amorphous In-Ga-Zn oxide (In:Ga:Zn = 1:3:6), O atom (bonded to 1 Ga and 3 Zn; 3.77 Å from the defect) at an O vacancy holding two H (charge +2; as one H on metal and a hydroxyl; the missing O was bonded to 1 Ga and 3 Zn; nearest metals Ga at 1.7 Å, Zn at 2.0 Å, Zn at 2.1 Å, Zn at 2.4 Å and Ga at 3.3 Å) / HSE06 on r2SCAN geometries (remark: such values missed their lab check; a learned potential made the glass; includes a lasting rearrangement of the glass) / quadrupole coupling C_Q of ¹⁷O 4.43 MHz
underdense amorphous InGaZnO4 of density 5.24 g/cm³, O atom (bonded to 1 In and 2 Ga at 1.84 to 2.10 Å), defect-free quenched configuration #5 / DFT-r2SCAN (remark: such values missed their lab check; a learned potential made the glass) / quadrupole coupling C_Q of ¹⁷O 5.38 MHz / field-gradient asymmetry η 0.08